Within ωB97M-V/SMD//B3LYP-D4 with no outer waters, [Cd(C6H4O2)2(H2O)2]²⁻(aq) (distorted trigonal bipyramidal, singlet, ligand bound by 3 phenolic O; ligand, in any protonation state: catecholate) is found to have an E_HOMO of -6.842 eV, a lowest unoccupied molecular orbital (LUMO) energy (state may be diffuse) of 0.810 eV, a solvation free energy (continuum model) of -695.9 kJ/mol and a dipole moment about the center of mass of 4.80 D.
interstitial H near the interface of SiO2 on relaxed Si0.5Ge0.5(001) (1.0 Å into the amorphous SiO2 from interface 2, bonded to 1 Ge + 1 Si at charge +1, bonded to 1 Si at charge -1) was studied in HSE06 (remark: one site in one model; a metastable level; this method missed its lab check), where its 0/-1 CTL referenced to the VBM of amorphous SiO2 equals 4.83 eV and its conduction band minimum of amorphous SiO2 minus the (0/-1) charge transition level equals 2.64 eV.
The Ba_Hf-Ta_Hf complex in monoclinic hafnium oxide (space group P21/c, No. 14) (spin-polarized, total moment 0 μB at charge state -1 and 1 μB at charge state -2) was studied in HISS (remark: such values missed their lab check), where its Franck-Condon photoionization energy for electron release from charge -2 equals 2.07 eV.
An O atom (bonded to 2 In and 1 Ga; 2.61 Å from the defect) at interstitial H (charge +1; as a hydroxyl; nearest metals Ga at 2.4 Å, In at 2.6 Å, In at 2.6 Å, In at 2.7 Å and In at 2.9 Å) in amorphous ternary oxide containing indium and gallium in a mole ratio of 1 to 1 was studied in r²SCAN (remark: not checked against measurements; a learned potential made the glass; without the cell's charged background, about 0.2 eV higher per unit of positive charge; with the core hole its sign may differ), where its initial-state chemical shift of the O 1s binding energy from its mean in the defect-free film equals -0.40 eV and its O 1s binding energy shift in the initial-state approximation, relative to the same atom without the defect equals 0.16 eV.
Within r²SCAN, Fe migration by the vacancy mechanism in Ta2N (space group P-31m) (on Ta's site, paired with a vacancy of Ta) is found to have a Bader charge on Fe in the most stable configuration of 0.44 e, a local magnetic moment on Fe in the most stable configuration of 2.79 μB, a ground-state relaxation volume of -7.4 Å³ and a shortest Fe-N distance in the lowest-energy state of 2.07 angstrom.
the aqueous oxidation of the Ge-Si bond of Ge(OH)3-SiH3 (a cluster model of SiGe) by H2O2 with HCl (3 further explicit waters, etchant at 1 mol/L, its parts already together, multistep oxidation) was studied in ωB97M-V/SMD//B3LYP-D4 (remark: this method missed its lab check), where its E_el(product complex) − E_el(separated reactants) equals -502.9 kJ/mol.
Within r²SCAN, an O atom (bonded to 2 In and 2 Ga at 1.86 to 2.47 Å) in amorphous ternary oxide containing indium and gallium in a mole ratio of 1 to 2 (pristine structure from quench run 5) (remark: such values missed their lab check; a learned potential made the glass) is found to have a C_Q(¹⁷O) of 3.58 MHz and a η (EFG) of 0.54.
The Te_P-H_i complex in gallium phosphide (charge +1, spin 1/2, about Cs symmetry, nucleus: Ga with 3 P at 2.32 to 2.36 Å, 1 H at 2.61 Å and 1 Te at 2.66 Å, 3.69 Å from the atom with the most spin) was studied in HSE06 (remark: this charge is never the stable one; the isotropic part lacks core polarization), where its gallium-69 contact hyperfine constant equals 324 MHz and its axial hyperfine coupling constant b of ⁶⁹Ga (with A∥ = a + 2b) equals 11.2 MHz.
Within PBEsol with a finer k-mesh on r2SCAN+rVV10 geometries, an orthorhombic (Pca2_1) HfO2(111) ferroelectric capacitor with Ru(0001) electrodes at zero bias (6 cation planes thick, hcp Ru strained to fit the film, abrupt single-domain model, polarization counted from cubic fluorite, with 1/2 F added for each outermost cation at its top interface, polarized toward the top interface) (remark: not checked against measurements; includes any change in the interface's reconstruction) is found to have an energy change from the stoichiometric interface (relative to F2 at 0 K, uncorrected) of -3.37 eV per F added.
initially bare Rh(111), after adsorbing 24.1 F per nm² (0.75 nm² cell) was studied in rev-vdW-DF2//r2SCAN+rVV10 (remark: a rebuilt layer, which a real surface needn't reach; r2SCAN+rVV10 missed its lab check on level shifts; r2SCAN+rVV10's magnetism here may be an artefact), where its surface work function equals 8.20 eV and its Δφ vs. the unmodified surface equals 2.75 eV.
H transfer from adsorbed cyclo[CH2CH2CH2CHCHCH] to the Ir(100) surface to form adsorbed chd (chd: 1,3-cyclohexadiene) was studied in optB88-vdW//rev-vdW-DF2 (remark: not checked against measurements), where its reaction energy with each species adsorbed separately equals -0.48 eV.
Within r²SCAN, a missing O atom near the interface of SiO2 on a relaxed Si0.25Ge0.75(001) substrate (0.4 Å into the Si0.25Ge0.75 from interface 2, at a site bonded to 2 Si, Fermi level at the VBM of Si0.25Ge0.75, against O2 molecules) (remark: one site in one model; not checked against measurements) is found to have an E_form(q = 0) of 4.67 eV.
The reaction Al(C2H5)2* + F* + C2H6(g) → Al(C2H5)3* + HF(g) at a top Al atom (originally bonded to 6 F) on 6-coordinate surface site on α-AlF3(01-12) (surface unit cell of 1.92 nm²) was studied in ωB97M-V//r2SCAN+rVV10 (remark: not checked against measurements; a state may be metastable), where its reaction energy of the ligand's uptake equals 3.21 eV.
Within RPBE ΔSCF on r2SCAN+rVV10 geometries, a C atom (bonded to O, and to N of the surface) of intact adsorbed CO on NH/TiN(111) (1 ML, bulk-continuation N sites) (θ = 1.08 nm⁻²) (remark: not checked against measurements; an idealized termination; a bond of the surface opens) is found to have a C 1s BE shift (after adding the work function of the surface without adsorbates, reference: C attached to O in CO vapor) of -6.11 eV.
Within LAK on r2SCAN geometries, a Ga atom (bonded to 4 O; 3.69 Å from the defect) at an O vacancy holding two H (charge +2; as one H on metal and a hydroxyl; the missing O was bonded to 4 In; nearest metals In at 2.1 Å, In at 2.5 Å, In at 2.6 Å, In at 3.1 Å and In at 3.7 Å) in amorphous phase of In-Ga-Zn-O with 3:1:1 cation stoichiometry (remark: such values missed their lab check; a learned potential made the glass; the sign means little, as η is near 1) is found to have a ⁷¹Ga NMR quadrupolar coupling parameter C_Q of -22.5 MHz.
Within RPBE//r2SCAN+rVV10, the etch step *Zn + *OH + HI(g) → *Zn-I + H2O(g) (HI turning OH into H2O) on hydroxylated wurtzite ZnO(10-10), with 3.0 terminal OH, 3.0 bridging OH and 3.0 H2O per nm² (1.34 nm² supercell) (remark: not checked against measurements; no saddle was found; the barrier from the intact adsorbed state is unknown) is found to have a maximum energy increase from any state to any later state along the reaction path, counting desorption of 0.00 eV.